Simulation summary

Ge in Fd-3m, cleavage along the (111) plane, cut across the 2.46 Å interlayer gap / r²SCAN / surface broken bond density Db: 7.2 per nm² / P-wave modulus perpendicular to the plane: 160 GPa